With LDA, we obtain for hexagonal cadmium monosulfide (P6$_{3}$/mmc, hexagonal) an E$_{form}$ of -0.6 eV atom⁻¹. Experiment gives CdS (ZnS type) a formation enthalpy of -162 kJ/mol, or -0.84 eV/atom.